crystal & system & functional & remark & result \\
\hline
a free-standing (001) film of 6 cation layers cut from α-PbO2-type (Pbcn) SnO2 & indexed on a 4.7 × 5.7 × 5.2 Å cell, 2×1 cell, with 3 HF taken up on each face per 54 Å² cell & one-shot HSE06 on r2SCAN+rVV10 orbitals and geometries & not checked against measurements; sensitive to the arrangement of H; the k-mesh can miss a band edge & E$_{vac}$ − E$_{CBM}$(bulk) averaged over both faces 6.63 eV \\
individual tantalum atom adsorbed on the (111) surface of gold under an equibiaxial compressive strain of 1.5% & - & transition-state theory on r2SCAN+rVV10 & not checked against measurements; the adatom is metastable, as it's lower once it enters or rearranges the surface; the prefactor is assumed, and may be tenfold off; only a scale, as the barrier is under 3 kT & hopping rate per path in the easiest direction at 25 °C 9.2e+11 s⁻¹; hopping rate per path in the easiest direction at 100 °C 1.7e+12 s⁻¹; hopping rate per path in the easiest direction at 250 °C 3.7e+12 s⁻¹; hopping rate per path in the easiest direction at 400 °C 6e+12 s⁻¹ \\
gas-phase dissociation AsMe2(NiPr2) → AsMe(NiPr2) + CH3 & - & ωB97M-V//ωB97X-D3(BJ) & not checked against measurements & bond dissociation energy D_0 2.64 eV \\
α-Al$_{2}$O$_{3}$(0001) after hydroxylation, with 5.1 OH/nm² in terminal and 5.1 OH/nm² in bridging positions & surface O atom (bonded to Al, and to Hf of the adsorbate; level with the adsorbate-free surface's top heavy atom) beside the adsorbed product of the step O-H* + Hf(NEtMe)4 → O-Hf(NEtMe)3* + HNEtMe, areal coverage of 0.73 per square nanometer & HSE06 ΔSCF on r2SCAN+rVV10 geometries & its lab check passed, but had no case like this; the product may have lower forms & E$_{B}$(O 1s) (adsorbate-free surface E$_{vac}$ = 0, calibrated to one experimental line) 534.94 eV; ΔBE(O 1s) vs. the substrate peak -1.54 eV \\